Sb2S3 (C2/m), Te on Sb's site, site 4i at 0.13 0 0.49, in the growth that favours it most by r²SCAN+rVV10 with HSE06 band edges → defect formation energy with E_F halfway between the VBM and CBM 0.76 eV
KBi2CuS4 (Cmc21), Pb on Bi's site, site 4a at 0 0.35 0.21, in the growth that favours it most by r²SCAN with HSE06 band edges (remark: further charges may be stable) → defect formation energy with E_F halfway between the VBM and CBM 0.28 eV
orthorhombic perovskite lanthanum scandate, F substituting for O (F_{O}), site 4c at 0.47 0.25 0.6, in the growth that favours it most by r²SCAN with HSE06 band edges (remark: further charges may be stable) → defect formation energy with E_F halfway between the VBM and CBM -1.25 eV
half-Heusler yttrium palladium bismuthide (F-43m, #216), H interstitial (H_{i}), in the growth that favours it most by r²SCAN with HSE06 band edges → defect formation energy with E_F halfway between the VBM and CBM 1.39 eV
gurimite (barium orthovanadate), Fe substituting for vanadium (Fe_{V}), in the growth that favours it most by r²SCAN with HSE06 band edges (remark: further charges may be stable) → defect formation energy with E_F halfway between the VBM and CBM 0.46 eV
CuSi2P3 (Cc, #9), P antisite on the Si site (P_{Si}), site 4a at 0.48 0.08 0.5, in the growth that favours it most by r²SCAN with HSE06 band edges → defect formation energy with E_F halfway between the VBM and CBM 0.93 eV
BaSiN2 (Cmce, #64), Fe substituting for Si (Fe_{Si}), in the growth that favours it most by r²SCAN with HSE06 band edges → defect formation energy with E_F halfway between the VBM and CBM 0.95 eV
AgZn2AlSe4 (I-42m, #121), Si substituting for Al (Si_{Al}), in the growth that favours it most by r²SCAN with HSE06 band edges (remark: further charges may be stable) → defect formation energy with E_F halfway between the VBM and CBM 0.38 eV
monoclinic sodium antimony disulfide, Sb self-interstitial (Sb_{i}), in the growth that favours it most by r²SCAN with HSE06 band edges (remark: further charges may be stable) → defect formation energy with E_F halfway between the VBM and CBM 2.22 eV
BeZnSi2P4 (I-4), C on P's site, in the growth that favours it most by r²SCAN with HSE06 band edges → defect formation energy with E_F halfway between the VBM and CBM 1.61 eV
scandium aluminate perovskite (Pnma, #62), Al-site vacancy (V_{Al}), in the growth that favours it most by r²SCAN with HSE06 band edges → defect formation energy with E_F halfway between the VBM and CBM 0.43 eV
Zn3BeTe4 (I-42m), Zn on Be's site, in the growth that favours it most by r²SCAN+rVV10 with HSE06 band edges → defect formation energy with E_F halfway between the VBM and CBM 0.04 eV